First-principles data

polar-face SiO₂/4H-SiC structure with one C atom near the interface replaced by Si, 0.4 Å into the 4H-SiC from interface 2, the C face, (000-1), of 4H-SiC against SiO2, at a site bonded to 4 Si | r2SCAN (remark: one site in one model; a metastable level in HSE06; includes a wider rearrangement of the stack; not converged with the cell's size; the same calculation in HSE06 missed its lab check) | Et − Ev (-1/-2), 4H-SiC 2.40 eV